Calculated properties

ordered Hf0.25Zr0.75S2, Te substituting for S (next to 3 Zr) in a sheet, 1 out of 24; LDA; VBM depth below vacuum 6.4 eV
MgCd4O5, (001) film, about 9 Å thick; vdW-DF3-opt1; VBM depth below vacuum 5.1 eV
TlAsTe2 [R3m], (11-20) surface, 8.3 Å film; optB88-vdW; VBM depth below vacuum 4.6 eV
Sb4SSeTe4 [Cm], freestanding sheet, thickness of 2 layers; LAK (remark: doubtful); VBM depth below vacuum 4.2 eV
CuAlSSe [Cc], (010) facet, 11.5 Å thin film; PBEsol; VBM depth below vacuum 5.5 eV
Sn5SSe4 [C2/m], (110) surface, 7.9 Å film; LDA; VBM depth below vacuum 4.6 eV
SnGe5 [P2_1/m], (010) facet, 8.2 Å thick hydrogen-passivated film; r²SCAN+rVV10; VBM depth below vacuum 4.6 eV
PdNiF6 [R-3], (11-20) facet, 9.8 Å thin film; HSE06; VBM depth below vacuum 9.9 eV